DFT results

rev-vdW-DF2 gives the elementary step CH2OH* + * → CH2* + OH* on Mo(111) (remark: this method missed its lab check) an activation barrier from the adsorbed reactant of 0.38 eV.
rev-vdW-DF2 predicts that loss of the cyclic CCH2CH2CHCHCH2CH2CH ligand from adsorbed Ru(cyclo-CCH2CH2CHCHCH2CH2CH) to the Ru(0001) surface, leaving Ru* (remark: this method missed its lab check; only an estimate, as no saddle converged) has an activation barrier from the adsorbed reactant of 1.02 eV.